homogeneous gas reaction in which MoCl4 and Al(CH3)3 swap ligands to yield Mo(CH3)Cl3 and Al(CH3)2Cl by ωB97X-D3(BJ) => reaction entropy change ΔS at 298 K and a pressure of 1 bar 15.1 J/(mol K), ΔZPE_rxn 1.9 kJ/mol
the gas-phase ligand exchange Mo((CH3)3CN)2(N(CH3)2)2 + Si2H6 → MoH((CH3)3CN)2(N(CH3)2) + CH3N(CH3)SiH2SiH3 by ωB97X-D3(BJ) => reaction entropy change ΔS at 298 K and a pressure of 1 bar 22.4 J/(mol K), ΔZPE_rxn 3.6 kJ/mol
Co(CH2CHCH2)(CO)3 + HCl → CoCl(CO)3 + CH3CHCH2 (gas-phase protonolysis) by ωB97X-D3(BJ) => reaction entropy change ΔS at 298 K and a pressure of 1 bar 73.0 J/(mol K), ΔZPE_rxn -0.3 kJ/mol
the gas-phase silylation GaF3 + SiH4 → Ga(SiH3)F2 + HF by ωB97X-D3(BJ) => reaction entropy change ΔS at 298 K and a pressure of 1 bar 27.4 J/(mol K), ΔZPE_rxn 2.2 kJ/mol
the gas-phase reaction MoCl5 + Si(OSiH3)3 → MoCl4 + SiCl(OSiH3)3, second reactant: a molecular model of an E′ centre, which is a threefold Si with an unpaired electron; surface modeled: silica by ωB97X-D3(BJ) => reaction entropy change ΔS at 298 K and a pressure of 1 bar -12.3 J/(mol K), ΔZPE_rxn 2.9 kJ/mol
gas-phase abstraction reaction of H atoms with RhF6 to give RhF5 and HF by ωB97X-D3(BJ) => reaction entropy change ΔS at 298 K and a pressure of 1 bar 64.6 J/(mol K), ΔZPE_rxn 16.0 kJ/mol
gas-phase reaction RuO4 + SiH3NHSiH3 → RuO3(N(SiH3)2)(OH), second reactant: a molecular model of an imide bridge; surface modeled: silicon nitride by ωB97X-D3(BJ) (ωB97X-V for some structures) (remark: a species has a lower, rearranged form) => reaction entropy change ΔS at 298 K and a pressure of 1 bar -166.1 J/(mol K), ΔZPE_rxn 5.0 kJ/mol
the gas-phase oxidative addition IrCp + SiH2Cl2 → Ir(SiH2Cl)CpCl by ωB97X-D3(BJ) => reaction entropy change ΔS at 298 K and a pressure of 1 bar -188.5 J/(mol K), ΔZPE_rxn 7.6 kJ/mol
gas-phase oxidative addition RhCp + SiH2Cl2 → RhH(SiHCl2)Cp by ωB97X-D3(BJ) => reaction entropy change ΔS at 298 K and a pressure of 1 bar -170.8 J/(mol K), ΔZPE_rxn 5.7 kJ/mol
gas-phase addition reaction of MoO2Br2 with CH4 giving Mo(CH3O)(OH)Br2 by ωB97X-D3(BJ) => reaction entropy change ΔS at 298 K and a pressure of 1 bar -102.7 J/(mol K), ΔZPE_rxn 10.0 kJ/mol
gas-phase silylation Ni(CH2CHCH2)Cp + SiH2Cl2 → Ni(SiHCl2)Cp + CH3CHCH2 by ωB97X-D3(BJ) (remark: a ground state's spin is unsure) => reaction entropy change ΔS at 298 K and a pressure of 1 bar 24.4 J/(mol K), ΔZPE_rxn 3.0 kJ/mol
the gas-phase reaction SiCl3(CH2CH2CH3) + SiH3OSiOSiH3 → SiCl(OSiH3)2(SiCl2(CH2CH2CH3)), second reactant: a molecular model of a twofold Si, which is a silylene; surface modeled: silica by ωB97X-D3(BJ) => reaction entropy change ΔS at 298 K and a pressure of 1 bar -187.9 J/(mol K), ΔZPE_rxn 6.9 kJ/mol
homogeneous gas reaction in which RhCl(PF3)2 and Si2H6 swap ligands to yield RhH(PF3)2 and SiH3SiH2Cl by ωB97X-D3(BJ) => reaction entropy change ΔS at 298 K and a pressure of 1 bar 20.6 J/(mol K), ΔZPE_rxn -0.8 kJ/mol
gas-phase protolysis Cu(hfac)(vtms) + HCl → Cu(vtms)Cl + Hhfac, Hhfac: hexafluoroacetylacetone (enol), hfac: hexafluoroacetylacetonate, vtms: vinyltrimethylsilane, SiC5H12 by ωB97X-D3(BJ) => reaction entropy change ΔS at 298 K and a pressure of 1 bar 51.0 J/(mol K), ΔZPE_rxn 12.6 kJ/mol
the gas-phase insertion ScCl3 + SiCl2 → Sc(SiCl3)Cl2 by ωB97X-D3(BJ) => reaction entropy change ΔS at 298 K and a pressure of 1 bar -161.2 J/(mol K), ΔZPE_rxn 5.1 kJ/mol
homogeneous gas reaction ZrCl4 + SiCl2 → Zr(SiCl3)Cl3 (bond insertion) by ωB97X-D3(BJ) (remark: the bond is only partly broken in the product) => reaction entropy change ΔS at 298 K and a pressure of 1 bar -156.7 J/(mol K), ΔZPE_rxn 5.1 kJ/mol
ScCl3 + H2O2 → Sc(OOH)Cl2 + HCl (gas-phase protonolysis) by ωB97X-D3(BJ) => reaction entropy change ΔS at 298 K and a pressure of 1 bar -9.6 J/(mol K), ΔZPE_rxn -8.9 kJ/mol
homogeneous gas reaction in which WO2Cl2 and Al(CH3)3 swap ligands to yield WO2(CH3)Cl and Al(CH3)2Cl by ωB97X-D3(BJ) => reaction entropy change ΔS at 298 K and a pressure of 1 bar 10.4 J/(mol K), ΔZPE_rxn 2.3 kJ/mol
gas-phase abstraction reaction of H atoms with MoCl4 to give MoCl3 and HCl by ωB97X-D3(BJ) => reaction entropy change ΔS at 298 K and a pressure of 1 bar 45.2 J/(mol K), ΔZPE_rxn 13.9 kJ/mol
gas-phase abstraction reaction of H atoms with ZrCl4 to give ZrCl3 and HCl by ωB97X-D3(BJ) => reaction entropy change ΔS at 298 K and a pressure of 1 bar 51.3 J/(mol K), ΔZPE_rxn 13.3 kJ/mol
gas-phase abstraction reaction of H atoms with HfF4 to give HfF3 and HF by ωB97X-D3(BJ) => reaction entropy change ΔS at 298 K and a pressure of 1 bar 51.0 J/(mol K), ΔZPE_rxn 17.3 kJ/mol
gas-phase reaction between Ga(CH3)3 and CH3 yielding Ga(CH2)(CH3)2 and CH4 by abstraction by ωB97X-D3(BJ) => reaction entropy change ΔS at 298 K and a pressure of 1 bar -2.0 J/(mol K), ΔZPE_rxn 6.7 kJ/mol
homogeneous gas reaction in which NbBr5 and Si2H6 swap ligands to yield NbHBr4 and SiH3SiH2Br by ωB97X-D3(BJ) => reaction entropy change ΔS at 298 K and a pressure of 1 bar 27.9 J/(mol K), ΔZPE_rxn 2.8 kJ/mol
homogeneous gas reaction in which Ga(C2H5)3 and SiH2Cl2 swap ligands to yield Ga(C2H5)2Cl and SiH2ClCH2CH3 by ωB97X-D3(BJ) => reaction entropy change ΔS at 298 K and a pressure of 1 bar 9.8 J/(mol K), ΔZPE_rxn 3.7 kJ/mol
gas-phase reaction Hf(N(CH3)2)3Cp + SiH3NHSiH3 → Hf(N(SiH3)2)(N(CH3)2)2Cp + HN(CH3)2, second reactant: a molecular model of an imide bridge; surface modeled: silicon nitride by ωB97X-D3(BJ) => reaction entropy change ΔS at 298 K and a pressure of 1 bar -32.2 J/(mol K), ΔZPE_rxn 7.8 kJ/mol
SiBr4 + HI → SiBr3I + HBr (gas-phase protonolysis) by ωB97X-D3(BJ) => reaction entropy change ΔS at 298 K and a pressure of 1 bar 10.7 J/(mol K), ΔZPE_rxn 1.1 kJ/mol
gas-phase reaction MoF6 + Si(NH2)3 → MoF5 + SiF(NH2)3, second reactant: a molecular model of a K centre, which is a threefold Si with an unpaired electron; surface modeled: silicon nitride by ωB97X-D3(BJ) (remark: the pair has a much lower bound form, so the molecule may stay on the site instead) => reaction entropy change ΔS at 298 K and a pressure of 1 bar 23.9 J/(mol K), ΔZPE_rxn 2.9 kJ/mol
homogeneous gas reaction in which MoO2I2 and SiH2Cl2 swap ligands to yield MoH(O)2I and SiHCl2I by ωB97X-D3(BJ) => reaction entropy change ΔS at 298 K and a pressure of 1 bar 16.5 J/(mol K), ΔZPE_rxn -2.8 kJ/mol
the gas-phase addition MoO2Cl2 + BCl3 → MoO(BCl2O)Cl3 by ωB97X-D3(BJ) => reaction entropy change ΔS at 298 K and a pressure of 1 bar -166.8 J/(mol K), ΔZPE_rxn 4.9 kJ/mol
the gas-phase reaction MoO2Br2 + Si(OH)(OSiH3)3 → MoO2(OSi(OSiH3)3)Br + HBr, second reactant: a molecular model of a lone silanol; surface modeled: silica by ωB97X-D3(BJ) => reaction entropy change ΔS at 298 K and a pressure of 1 bar -56.0 J/(mol K), ΔZPE_rxn -8.6 kJ/mol
gas-phase protolysis Cu(Me-amd) + HCOOH → Cu(HCOO) + HMe-amd, HMe-amd: N,N'-dimethylacetamidine, Me-amd: N,N'-dimethylacetamidinate by ωB97X-D3(BJ) => reaction entropy change ΔS at 298 K and a pressure of 1 bar 2.9 J/(mol K), ΔZPE_rxn 2.2 kJ/mol
gas-phase abstraction Ru(PhEt)(chd) + OH → Ru(cyclo[CH2CHCHCHCHCH])(PhEt) + H2O, PhEt: ethylbenzene, chd: 1,3-cyclohexadiene by ωB97X-D3(BJ) => reaction entropy change ΔS at 298 K and a pressure of 1 bar 17.9 J/(mol K), ΔZPE_rxn -3.4 kJ/mol